Simulation summary

Calculations on the (001) surface of Ru8Al3Ge4Si3 (P4mm) (slab: large) with RPBE yield an adsorption energy of CO by RPBE of -0.20 eV.
Calculations on cubic Cu<sub>3</sub>CdO<sub>4</sub> (Pm-3n, No. 223) with r2SCAN+U yield a shear modulus of 52 GPa and a Young's modulus of 143 GPa.